compound; space group; functional; energy per atom referenced to the CsCl-type structure [meV/atom]
NiAl (nickel monoaluminide); P213; SevenNet-0 (machine-learned potential); 25.79